N dopant at the O site of amorphous In-Zn-O with cation ratio In:Zn = 5:1, avg. over sites by DD-PBE0 (remark: a learned potential made the glass; not checked against measurements, and a related check on crystals missed) => E<sub>CBM</sub> - E(+/-) 0.39 eV, E(+/-) - E<sub>VBM</sub> 2.12 eV
O-site N dopant in amorphous InGaZnO (In/Ga/Zn = 2/3/1), O site with d(O–Ga) = 1.83 Å and d(O–In) = 2.01, 2.33 Å in the defect-free cell by HSE06 (relaxed in HSE06) (remark: a learned potential made the glass; not checked against measurements, and a related check on crystals missed; one site in one model) => E<sub>CBM</sub> - E(+/0) 1.30 eV, E<sub>CBM</sub> - E(0/-) 1.05 eV, E(+/-) - E<sub>VBM</sub> 1.72 eV, E(+/0) - E<sub>VBM</sub> 1.59 eV, E(0/-) - E<sub>VBM</sub> 1.85 eV
O<sub>2</sub> molecule at an interstitial site in amorphous InGaZnO with an In:Ga:Zn ratio of 10:1:1, void-edge site that at charge 0 holds triplet O<sub>2</sub> bound end-on to Zn, O–Zn = 2.49 Å, distal O not bonded to a metal by HSE (remark: a learned potential made the glass; not checked against measurements, and a related check on crystals missed; one site in one model; includes a lasting rearrangement of the glass) => E<sub>CBM</sub> - E(0/2-) 0.53 eV, E<sub>CBM</sub> - E(0/-) 0.19 eV, E<sub>CBM</sub> - E(-/2-) 0.87 eV
single F-for-O substitution in amorphous-phase In<sub>2</sub>O<sub>3</sub>, at an O site with original In–O bond lengths of 2.05, 2.11, 2.20 and 2.23 Å by HSE06 (relaxed in HSE06) (remark: a learned potential made the glass; not checked against measurements; one site in one model; the ion has left its site, so it's more like an interstitial near a neutral vacancy) => E<sub>CBM</sub> - E(+/-) -1.11 eV
N dopant at the O site of amorphous In-Zn-O with cation ratio In:Zn = 2:1, at an O site with original In–O bond lengths of 2.05, 2.10, 2.20 and 2.34 Å by DD-PBE0 (remark: a learned potential made the glass; not checked against measurements, and a related check on crystals missed; one site in one model) => E<sub>CBM</sub> - E(+/-) 0.00 eV, E(+/-) - E<sub>VBM</sub> 2.54 eV
N dopant at the O site of amorphous In-Ga-O with cation ratio In:Ga = 1:1, site: O, original bonds: O–Ga 1.84 Å, O–Ga 1.86 Å, O–In 2.08 Å by DD-PBE0 (remark: a learned potential made the glass; not checked against measurements, and a related check on crystals missed; a single hole may be bound too weakly; one site in one model) => E<sub>CBM</sub> - E(+/0) 0.85 eV, E<sub>CBM</sub> - E(0/-) 0.82 eV, E(+/0) - E<sub>VBM</sub> 2.73 eV, E(0/-) - E<sub>VBM</sub> 2.76 eV
O-site N dopant in amorphous InGaZnO (In/Ga/Zn = 2/1/1), on a fourfold-coordinated O site with Zn (1.99, 2.02 Å) and In (2.15, 2.17 Å) neighbors in the defect-free host by r²SCAN (remark: a learned potential made the glass; not checked against measurements, and a related check on crystals missed; a single hole may be bound too weakly; one site in one model; the holes would rather be in the valence band) => E<sub>CBM</sub> - E(+/0) 1.41 eV, E(+/0) - E<sub>VBM</sub> -0.15 eV
N on O's site in amorphous In-Ga-Zn oxide (In:Ga:Zn = 1:4:1), at an O site originally bonded to Ga at 1.81 Å, Ga at 1.93 Å, Ga at 1.94 Å by HSE (remark: a learned potential made the glass; not checked against measurements, and a related check on crystals missed; the RPA puts such levels lower in energy; one site in one model; includes a lasting rearrangement of the glass) => E<sub>CBM</sub> - E(+/-) 1.39 eV
F on O's site in amorphous Ga-Zn oxide (Ga:Zn = 5:1), at an O site originally bonded to Ga at 1.85 Å, Ga at 1.86 Å, Ga at 1.96 Å by HSE06 (relaxed in HSE06) (remark: a learned potential made the glass; not checked against measurements; one site in one model; may include the glass's own relaxation) => E<sub>CBM</sub> - E(+/-) -0.13 eV
O_i defect in amorphous In-Zn oxide, cation ratio In:Zn = 1:1, at a site where it rests at charge 0 as a peroxide ion, with O bonded to Zn at 2.04 Å, In at 2.19 Å, In at 2.21 Å, and O bonded to Zn at 2.16 Å, In at 2.23 Å by HSE (remark: a learned potential made the glass; not checked against measurements, and a related check on crystals missed; a single hole may be bound too weakly; one site in one model) => E<sub>CBM</sub> - E(0/-) 0.50 eV, E<sub>CBM</sub> - E(-/2-) 0.66 eV, E(0/-) - E<sub>VBM</sub> 1.44 eV, E(-/2-) - E<sub>VBM</sub> 1.28 eV
O interstitial in amorphous In-Ga-Zn-O (In:Ga:Zn = 4:2:3), at a site where it rests at charge 0 as a peroxide ion, with O bonded to Ga at 1.96 Å, In at 2.19 Å, and O bonded to In at 2.09 Å, Zn at 2.19 Å, In at 2.64 Å by HISS (remark: a learned potential made the glass; not checked against measurements, and a related check on crystals missed; one site in one model; includes a lasting rearrangement of the glass) => E<sub>CBM</sub> - E(0/2-) 1.43 eV, E(0/2-) - E<sub>VBM</sub> 1.88 eV
defect of charge +2 consisting of holes self-trapped as a peroxide in an amorphous oxide of indium, gallium and zinc in the atomic ratio 1:1:2, on atoms at most a few Å from an O site at the VB maximum, starting bond distances to Zn/Zn/In = 1.82/1.91/2.14 Å by r²SCAN (remark: a learned potential made the glass; not checked against measurements, and a related check on crystals missed; one site in one model; the holes would rather be in the valence band) => E<sub>CBM</sub> - E(2+/0) 1.58 eV, E(2+/0) - E<sub>VBM</sub> -0.25 eV